Calculated properties

According to DD-r2SCANH, K replacing Zr (K_Zr) in lakargiite (calcium zirconium oxide) (1 out of 8) has a calculated energy gap between occupied and unoccupied states of 3.484 eV, a net μ_spin per cell of 3 Bohr magnetons and a maximum spin magnetic moment on a single atom of 0.765 Bohr magnetons.